First-principles data

[r2SCAN+rVV10] Ni2Li (Imma, orthorhombic): D(E) averaged from about 0.4 eV below to about 0.4 eV above E_F = 0.720 states/eV per atom, spin polarization near E_F = -62.35 %, max. atomic spin moment m_s = 0.629 Bohr magnetons
[r²SCAN] Pt10CuNi (P2/m) (remark: doubtful): D(E) averaged from about 0.4 eV below to about 0.4 eV above E_F = 0.907 states/eV per atom, max. atomic spin moment m_s = 1.221 Bohr magnetons
[vdW-DF2] Pt3CoFe2 (Cmmm, orthorhombic), at 20 GPa: D(E) averaged from about 0.4 eV below to about 0.4 eV above E_F = 1.010 states/eV per atom, spin polarization near E_F = -26.95 %, max. atomic spin moment m_s = 2.762 Bohr magnetons
[SCAN] GaAlSc6O (P4/nmm, tetragonal): D(E) averaged from about 0.4 eV below to about 0.4 eV above E_F = 0.963 states/eV per atom
[GGA-PBEsol] AuPd2Fe (P4/mmm, tetragonal), parallel spin alignment: D(E) averaged from about 0.4 eV below to about 0.4 eV above E_F = 0.716 states/eV per atom, spin polarization near E_F = -51.09 %, max. atomic spin moment m_s = 2.988 Bohr magnetons
[HSE06] Ga6InN4As3 (R3m, rhombohedral), -1% (0001) biaxial strain: D(E) averaged from about 0.4 eV below to about 0.4 eV above E_F = 0.075 states/eV per atom, E(ε) − E(0) = 2.319 meV per atom, mean in-plane stress σ_∥ (positive = tensile) = -2.264 GPa
[r²SCAN] FeMn2Sr3O9 (P3m1, trigonal): D(E) averaged from about 0.4 eV below to about 0.4 eV above E_F = 0.281 states/eV per atom, spin polarization near E_F = 39.16 %, max. atomic spin moment m_s = 3.286 Bohr magnetons
[r2SCAN+D3(BJ)] BiSnAu2 (P-6m2, hexagonal), ordered P-6m2 structure with 100% unlike-atom pairs: D(E) averaged from about 0.4 eV below to about 0.4 eV above E_F = 0.394 states/eV per atom
[GGA-PBEsol] Zn8Ag2AuCu3 (Pm, monoclinic), at 5 GPa (remark: doubtful: the cells may differ in a second way, such as a distortion that only some of them made, so their differences needn't come from the stated change): D(E) averaged from about 0.4 eV below to about 0.4 eV above E_F = 0.269 states/eV per atom
[LDA] FeKO3 (Pm-3m, cubic), magnetic moments in a 120° spiral: D(E) averaged from about 0.4 eV below to about 0.4 eV above E_F = 0.674 states/eV per atom, max. atomic spin moment m_s = 1.889 Bohr magnetons, energy difference E − E(ferromagnetic start) = 93.84 meV per Fe atom
[r²SCAN] CrTa11 (Cmmm, orthorhombic), ε_biax = +2.4% in the (001) plane, all other strains zero: D(E) averaged from about 0.4 eV below to about 0.4 eV above E_F = 1.253 states/eV per atom, mean in-plane stress σ_∥ (positive = tensile) = 9.509 GPa
[HISS] Ni2PdCu3Fe6 (P4/mmm, tetragonal), ε_biax = -2.25% in the (001) plane, all other strains zero: D(E) averaged from about 0.4 eV below to about 0.4 eV above E_F = 0.346 states/eV per atom, spin polarization near E_F = -42.78 %, max. atomic spin moment m_s = 3.244 Bohr magnetons
[HSE12s] Sn4SbAs2 (P1, triclinic): D(E) averaged from about 0.4 eV below to about 0.4 eV above E_F = 0.306 states/eV per atom
[rev-vdW-DF2] W3NbS3Se5 (P3m1, trigonal): D(E) averaged from about 0.4 eV below to about 0.4 eV above E_F = 0.268 states/eV per atom
[r²SCAN] Zr8Co2N (C2/m), +2.4% uniaxial strain along [010], other dimensions held (remark: doubtful: the average over energy may be far from the value at the Fermi level itself, and can even change the other way): D(E) averaged from about 0.4 eV below to about 0.4 eV above E_F = 0.915 states/eV per atom
[r2SCAN+rVV10] TaZr2HfSe8 (P2/m, monoclinic): D(E) averaged from about 0.4 eV below to about 0.4 eV above E_F = 0.281 states/eV per atom
[HSE12s] Al9NiRu2Mo4 (P4mm, tetragonal): D(E) averaged from about 0.4 eV below to about 0.4 eV above E_F = 0.306 states/eV per atom
[LDA] Al6PSb5 (Pmmm), at 6 GPa: D(E) averaged from about 0.4 eV below to about 0.4 eV above E_F = 0.458 states/eV per atom
[vdW-DF3-opt1] Ta3WTi2C6 (P-3m1), -1% uniaxial strain along [11-20]: D(E) averaged from about 0.4 eV below to about 0.4 eV above E_F = 0.329 states/eV per atom, E(ε) − E(0) = 1.666 meV per atom, uniaxial stress σ (positive in tension) = -5.074 GPa
[LDA] InCuAg (P-6m2, hexagonal), at 3 GPa: D(E) averaged from about 0.4 eV below to about 0.4 eV above E_F = 0.234 states/eV per atom
[LDA] Mo2VSi3C6 (P3m1, trigonal), uniaxial ε_[1-100] = +3%, ε_⊥ = 0: D(E) averaged from about 0.4 eV below to about 0.4 eV above E_F = 0.338 states/eV per atom
[MS-B86bl] Al6OsReU4 (P-3m1, trigonal), uniaxial ε_[0001] = +4.5%, ε_⊥ = 0: D(E) averaged from about 0.4 eV below to about 0.4 eV above E_F = 1.464 states/eV per atom, spin polarization near E_F = 54.32 %, max. atomic spin moment m_s = 2.193 Bohr magnetons
[GGA-PBEsol] Ru4SiGe (Pmn21, orthorhombic): D(E) averaged from about 0.4 eV below to about 0.4 eV above E_F = 0.829 states/eV per atom, shear modulus (VRH average) = 107.9 GPa, polycrystalline Young's modulus (Hill) = 286.1 GPa, Poisson's ratio from the Hill-averaged bulk and shear moduli = 0.325, polycrystalline longitudinal sound velocity = 6.281 km/s, isotropic aggregate V_S = 3.195 km/s
[GGA-PBEsol] AuAg3Sb4Te4 (P1, triclinic), chemically ordered, P1: D(E) averaged from about 0.4 eV below to about 0.4 eV above E_F = 0.302 states/eV per atom, total energy with respect to the Cm-ordered phase = -0.227 meV per atom
[r2SCAN+rVV10] AlGa2N2P (P63mc, hexagonal), uniaxial ε_[1-100] = -4.5%, ε_⊥ = 0: D(E) averaged from about 0.4 eV below to about 0.4 eV above E_F = 0.054 states/eV per atom, E(ε) − E(0) = 21.59 meV per atom, uniaxial stress σ (positive in tension) = -11.18 GPa
[GGA-PBEsol] Fe3Pt2PdNi6 (Pmm2): D(E) averaged from about 0.4 eV below to about 0.4 eV above E_F = 0.939 states/eV per atom, spin polarization near E_F = -56.86 %, max. atomic spin moment m_s = 3.016 Bohr magnetons
[GGA-PBEsol] PbZnCu2S4 (Ama2, orthorhombic): D(E) averaged from about 0.4 eV below to about 0.4 eV above E_F = 0.414 states/eV per atom
[r²SCAN] Pt2CoW (I4/mmm, tetragonal), spin polarisation off: D(E) averaged from about 0.4 eV below to about 0.4 eV above E_F = 1.086 states/eV per atom
[rVV10] Pt5Se6Te4 (P-3m1, trigonal), +0.75% axial strain in the [1-100] direction: D(E) averaged from about 0.4 eV below to about 0.4 eV above E_F = 0.394 states/eV per atom, E(ε) − E(0) = 0.418 meV per atom, uniaxial stress σ (positive in tension) = 0.779 GPa
[GGA-PBEsol] Al9Ag2Cu4 (P-1, triclinic): D(E) averaged from about 0.4 eV below to about 0.4 eV above E_F = 0.320 states/eV per atom, total energy with respect to the C2-ordered phase = -0.065 meV per atom
[vdW-DF-cx] Mg2Sr2SiGe (Ima2, orthorhombic): D(E) averaged from about 0.4 eV below to about 0.4 eV above E_F = 0.158 states/eV per atom
[GGA-PBEsol] Mo2MgO4 (Imma, orthorhombic): D(E) averaged from about 0.4 eV below to about 0.4 eV above E_F = 0.363 states/eV per atom, max. atomic spin moment m_s = 0.803 Bohr magnetons